Simulation summary

Formula	Space group	Case	Theory	Remark	m_e* [m₀]
GaInBa2O5	Cm	-	PBEsol	-	0.32
AgCuAsO3	Pc	-	r²SCAN	-	2.01
C2H8N6NiS2	P21/c	at a pressure of 1 GPa	MGGAC	-	3.02
Cs3SO4H	P-43m	ε = +2% along [111], all other strain components zero	TASK	-	0.62
C3BrN	P21/m	at 8 GPa	rev-vdW-DF2	-	0.72
Ag2ScAsS4	P2/m	-	r²SCAN	-	0.20
magnesium metagermanate (MgGeO3)	P21/m	under uniaxial strain of -1.5% in the [010] direction	r²SCAN+D3(BJ)	-	0.39
Fr2AsOF5	I4mm	ε = -2.4% along [110], all other strain components zero	r²SCAN+D4	-	0.67
Hg2PdK2Cl8	C2/m	-	r²SCAN	doubtful	1.68
MoNb2O8	Cmm2	-	v2-sregTM	-	1.48
S2As2O9	P21/c	at a pressure of 2 GPa	HSE06+D3(BJ)	doubtful: the result may have an error that comes from the set-up or the analysis	1.66
potassium cyanide (KCN)	R3m	at a pressure of 5 GPa	PBEsol	-	0.78
Al4InAs4Sb	I-4m2	(001)-plane biaxial strain: +0.8%	r²SCAN	-	0.14
C20H8S2	P21/c	at a pressure of 3 GPa	r²SCAN+D3(BJ)	-	3.21
SnPtS4	P3m1	-3% biaxial strain in the (0001) plane	rev-vdW-DF2	-	0.53
NiTa2Cl12	P-1	-	PBEsol	doubtful	4.00
Zn4Hg2Cd2SeS7	Pm	[010], [001] shear strain component = +3%	r²SCAN	-	0.13
antimony pentachloride (SbCl5)	P63/mmc	at a pressure of 1 GPa	r²SCAN+D4	-	0.38
ZnCdSSe	R3m	-	PBEsol	-	0.10
CsTlIn2ICl3	Cm	-	r²SCAN	-	0.84
C14H8Se2	P21/c	-	r²SCAN	-	2.16
Al5Sb3Se3	Pmm2	ε = +2.4% along [010], all other strain components zero	HSE06	-	0.22
strontium sulfite (SrSO3)	P21/m	-	TPSS	-	1.01
K5AuCl4	C2/m	-	r²SCAN-L	doubtful	0.65
Li5HF4	R-3m	(0001)-plane biaxial strain: +4.5%	HSE06	-	0.73
Sr2SiS4	Ama2	-	PBEsol	doubtful	0.63
Zn5In2S8	I-4m2	-	PBEsol	-	0.17
germanium(IV) sulfide (GeS2)	P42/nmc	at a pressure of 2 GPa	rVV10	-	0.18
Zn4P6N12S	I-43m	-	r²SCAN	doubtful	0.85
LiCuGa2Se2S2	C2	-	r²SCAN	-	0.20
CrNa3H6	C2/m	(001)-plane biaxial strain: -1.5%	PBEsol	-	0.86
Ga2In3P2As3	R3m	-	r²SCAN	doubtful: the gap is so narrow that the bands may be inverted	0.04